Computed values

Q: What does DFT (PBEsol) give for monoclinic Hf<sub>5</sub>ZrN<sub>6</sub> (#10)?
A: The lattice constant a is 5.511 Å, the lattice constant b is 3.185 Å and the lattice constant c is 7.795 Å.

Task: estimate the DFT (LDA) result for zincblende CdSe(1 1 0) surface (11.0 Å film).
Answer: electron affinity 4.81 eV
In the lab, CdSe (wurtzite, P63mc) shows an electron affinity of 4.95 eV (300 K).